According to r²SCAN+U, GaMoO₆W (space group Pc, #7) has an elastic constant (C11) of 314 GPa, an elastic constant (C12) of 210 GPa, an elastic constant (C13) of 182 GPa, an elastic constant (C22) of 311 GPa, an elastic constant (C23) of 181 GPa and an elastic constant (C33) of 403 GPa.

According to r²SCAN+rVV10, PtS₆Te₂ (space group C2/m, #12) has an elastic constant (C11) of 24.6 GPa, an elastic constant (C12) of 9.6 GPa, an elastic constant (C13) of 8.4 GPa, an elastic constant (C22) of 129 GPa, an elastic constant (C23) of 31.9 GPa and an elastic constant (C33) of 53.2 GPa.

According to r²SCAN+U, FeGaMnO₄ (space group Imma, #74) has an elastic constant (C44) of 88.9 GPa, an elastic constant (C55) of 91.9 GPa and an elastic constant (C66) of 41.0 GPa.

According to DFT-r2SCAN, GeO₈Y₄ (space group Pnma, #62) has an elastic constant (C44) of 52.4 GPa, an elastic constant (C55) of 58.8 GPa and an elastic constant (C66) of 66.4 GPa.